With optB88-vdW//rev-vdW-DF2, we obtain for SiH2F2* dissociation to SiH2F* + F* at the (111) surface of rhodium (remark: the same calculation in rev-vdW-DF2 missed its lab check; it probably has a faster way to split; only an estimate, as no saddle converged; a reactant or product has no intact minimum) an energy of the transition state relative to the gas-phase reactant of -0.26 eV. With transition-state theory on rev-vdW-DF2//r²SCAN+rVV10, we obtain for the reaction [C3H8N]* + HfCp(NMe2)3 → NMe2* + [C3H8N]Hf(C5H5)(NMe2)2* (HfCp(NMe2)3 = (cyclopentadienyl)tris(dimethylamido)hafnium) at a full inhibitor layer of trimethylamine (bound by NMe3 → C3H8N* + ½ H2; 3.4 per nm²) on bare W(110) (1.48 nm² cell, gas at 10 Pa) (remark: not checked against measurements; from a constrained structure, not a true saddle; with estimated vibrations) a log10 of the rate constant of the reaction from the adsorbed state in s⁻¹ (250 °C) of -23.1. Calculations on W(NtBu)2(NMe2)2 adsorbed on bare monoclinic HfO2(-111) (intact molecule, surface coverage 0.57 nm^-2) with rev-vdW-DF2//r²SCAN+rVV10 (remark: not checked against measurements) yield an adsorption energy (negative if bound) of -2.38 eV. With RPBE//rev-vdW-DF2, we obtain for splitting of chemisorbed TaF3 into adsorbed TaF2 and a fluorine adatom on Si-terminated TaSi2(10-12) an activation barrier from the adsorbed reactant of 0.38 eV and an energy of the transition state relative to the gas-phase reactant of -1.83 eV. Calculations on wurtzite GaN with 50% Sc on the cation sublattice ((0001)-oriented film at +1% biaxial strain, single Ga24Sc24N48 special quasirandom structure, monodomain) with LDA (remark: not checked against measurements) yield an elastic constant C11 of 268 GPa, an elastic constant C12 of 160 GPa, an elastic constant C13 of 134 GPa, an elastic constant C33 of 126 GPa and an elastic constant C44 of 91 GPa. Calculations on the reaction [C4H10O3Si]H* + Ru(EtCp)2 → [C4H10O3Si]Ru(EtCp)* + EtCpH (Ru(EtCp)2 = bis(ethylcyclopentadienyl)ruthenium) at a full inhibitor layer of butyltrihydroxysilane (bound by Si(nBu)(OH)3 → SiC4H11O3* + ½ H2; 5.6 per nm²), less one molecule per cell, on bare TiN(100) (1.78 nm² cell, gas at 10 Pa) with transition-state theory on r²SCAN+rVV10 (remark: not checked against measurements; from a constrained structure, not a true saddle; with estimated vibrations) yield a Arrhenius activation energy of the reaction from the adsorbed state (250 °C) of 5.94 eV, a log10 of the prefactor of the reaction from the adsorbed state in s⁻¹ (250 °C) of 13.5, a log10 of the rate constant of the reaction from the adsorbed state in s⁻¹ (250 °C) of -43.7 and a log10 of the reaction probability per collision (250 °C) of -56.7. Calculations on an isolated pair of neutral He and Tl atoms (lowest electronic state found, classical scattering by the repulsive part of the potential, by centre-of-mass energy) with scalar-relativistic Hartree-Fock (remark: not checked against measurements) yield a momentum-transfer cross section (at 100 eV) of 1.94 Å², a momentum-transfer cross section (at 300 eV) of 0.985 Å², a momentum-transfer cross section (at 1000 eV) of 0.422 Å² and a momentum-transfer cross section (at 3000 eV) of 0.168 Å². With r²SCAN+rVV10, we obtain for single tungsten adatom on suspended monolayer PtS2 (1T polytype) without defects (landing site, 48 atoms in the sheet supercell) a highest filled level relative to the vacuum (on the atom's side) of -5.45 eV and a lowest empty level relative to the vacuum (on the atom's side) of -5.01 eV.